DFT results

YbBi2O4I [P4/mmm] by r2SCAN (remark: doubtful: two programs disagree under PBEsol) → density of electronic states g(E) within roughly 0.2 eV on either side of the Fermi level 0.472 states/eV per atom
AuSnBi [Cm] by PBEsol → density of electronic states g(E) within roughly 0.2 eV on either side of the Fermi level 0.344 states/eV per atom, average Fermi velocity 7.465 10⁵ m/s
Pt2Ge [P6_3/mmc] by RPA@r2SCAN → formation energy -0.2 eV/atom
W3GaC2 [P6_3/mmc], under 12 GPa pressure by HSE06 → density of electronic states g(E) within roughly 0.4 eV on either side of the Fermi level 0.462 states/eV per atom